Calculated properties

At the DFT-PBE level, Ba2HfTiO6 (Fm-3m) shows a Voigt–Reuss–Hill shear modulus of 101.7 GPa, a VRH Young's modulus of 251.9 GPa, an elastic constant C11 of 292.9 GPa, an elastic constant C12 of 94.81 GPa and an elastic constant C44 of 103.4 GPa.